First-principles data

With r2SCAN+rVV10, we obtain for the reaction Cl* + PH2(tBu) → H* + PH(tBu)Cl (PH2(tBu) = (tert-butyl)phosphine) on Si0.5Ge0.5(100)-(2×1), with one Cl on each dimer atom (1.22 nm² cell) (remark: one random arrangement of the alloy) a newly formed H-Ge bond length in the product of 1.53 angstrom.